Task: estimate the r²SCAN result for H at the Σ11 (113)[1-10] symmetric tilt grain boundary in bcc Mo (interstitial, 3.04 solute atoms per nm²).
Answer: smallest distance between an hydrogen atom and any molybdenum atom 2.05 angstrom, Bader charge qB of the H impurity -0.45 e and solute-induced expansion normal to the boundary (relative to the clean boundary) 0.01 angstrom

Task: estimate the r²SCAN result for H trapped at a vacancy of P in MoP in P-6m2 (H next to 3 Mo and 1 P).
Answer: closest H-Mo contact 2.04 angstrom, closest H-P contact 2.51 angstrom and distance from H to the nearest ideal P lattice site (vacant) 0.69 angstrom